Calculated properties

rev-vdW-DF2 gives Sc(CH3)Cl2 on the mixed aluminum/scandium-terminated Al3Sc (111) surface a Sc–Cl bond length in the adsorbate of 2.51 Å.